DFT results

Crystal & Space group & Case & Theory & Remark & Result \\
\hline
Au2ZnGeTe4 & I-42m & - & DFT-PBEsol & - & minimum optical phonon frequency ω_min at the Γ point (imaginary modes negative) 26.37 cm^-1 \\
Au3NbTe4 & P-43m & -3% biaxial strain in the (110) plane & PBEsol+DMFT & - & maximum PM-phase persistent d-shell moment 0.000 μB; max. instantaneous d moment 1.747 μB \\
GaBP2 & R3m & +1.5% biaxial strain in the (10-10) plane, other dimensions held & MACE-MPA-0 (machine-learned potential) & - & E_strained − E_unstrained 5.277 meV atom⁻¹; direction-averaged in-plane stress σip (positive for tension) 3.418 GPa \\
SrMgSn2Al & I-4m2 & - & PET-OMAD-S (machine-learned potential) & - & B0 40 GPa \\
Zn2HgO3 & R-3m & - & DFT-r2SCAN & - & theoretical density 8.733 g cm⁻³; ⟨dNN⟩ 2.054 Å; unit cell dimension a 3.132 Å; lattice parameter c 25.47 Å; mean Zn-site bond distance (CN = 6) 2.132 Å \\
W3Mo3Al2C4 & P3m1 & - & DFT-PBEsol & without LO-TO splitting & ω_max(Γ) 667 cm^-1 \\
Ti2Ru3IrAl2 & P4/mmm & - & HSE12s+SOC & - & theoretical bandgap 0.0 eV \\
TaOsP & P-62m & - & DFT-r2SCAN & - & formation energy from the elements -0.6 eV atom⁻¹ \\
RbK2ScBr6 & R3 & - & DFT-r2SCAN & - & static dielectric constant 6 \\
AlBP2 & P-4m2 & -1.5% uniaxial strain along [110], other dimensions held & r²SCAN0 & - & theoretical bandgap 2.0 eV \\
Ta2Hf5 & I4/mmm & - & DFT-HSE06 & - & theoretical bandgap 0.0 eV \\
ScAl3N4 & Amm2 & at 8 GPa & HSE06+BSE & - & Eb^exc of the direct-exciton ground state 0.319 eV; n_BSE(589 nm) 2.359 \\
MnAu5 & Cmmm & on the lattice of MnPd5 & WC & - & theoretical bandgap 0.0 eV \\
LaTlSe2 & P63/mmc & - & DFT-PBEsol & - & minimum optical phonon frequency ω_min at the Γ point (imaginary modes negative) 34.18 cm^-1; average electronic part of the relative permittivity 8.074; Tr(κL)/3 at 300 K 1.101 W/mK; lattice contribution to the thermal conductivity normal to the c axis at 300 K 1.264 W/mK; lattice thermal conductivity in the c direction at 300 K 0.775 W/mK; direction-averaged lattice contribution to the thermal conductivity at 300 K with every element isotopically pure 1.106 W/mK \\
ordered SnSe0.5S1.5 & R-3m & -1.2% biaxial strain in the (0001) plane & DFT-r2SCAN & - & minimum optical phonon frequency ω_min at the Γ point (imaginary modes negative) 59.79 cm^-1 \\
BeCu2PbTe4 & I-4 & - & HLE17 & - & average DOS within approximately ±0.2 eV of the Fermi level 0.260 states/eV per atom \\
Ta2GaB & P63/mmc & - & HISS+SOC & - & theoretical bandgap 0.0 eV \\
Zn6GeO8 & Fm-3m & - & rigid-ion Morse (force field) & - & atomic volume 10 Å^3/atom \\
Sr6ZrO8 & Fm-3m & at 8 GPa & DFT-r2SCAN & - & unit cell dimension a 9.918 Å; theoretical density 5.071 g cm⁻³; ⟨dNN⟩ 2.312 Å; shortest center-to-vertex distance in the O coordination polyhedron 2.120 Å; maximum distance from O to its first-shell neighbors 2.480 Å; relative change in volume ΔV/V0 -7.045 % \\
Nb2Pd & Fmmm & +0.5% biaxial strain in the (100) plane & DFT-HSE06 & doubtful: differences from other cells or methods may come from unequal k-meshes, smearings or other settings; without LO-TO splitting & ω_max(Γ) 231 cm^-1 \\
PtRu3 & Pm-3m & on the lattice of PtCu3 & DFT-r2SCAN & - & electron-phonon resistivity at 300 K 5 μΩ-cm \\
Pb5HgSe6 & C2/m & - & PET-MAD-S 1.6 (machine-learned potential) & - & formation energy from the elements -0.6 eV atom⁻¹ \\
InAlS2 & Ima2 & - & DFT-PBEsol & - & formation energy from the elements -0.8 eV atom⁻¹ \\
ordered LiTa0.5Nb0.5Se3 & R3 & - & DFT-HSE06 & - & formation energy from the elements -0.9 eV atom⁻¹ \\